Calculated properties

Formula	Symmetry	Method	B0 [GPa]
GeSi₃	#115	MACE-MPA-0 (machine-learned potential)	80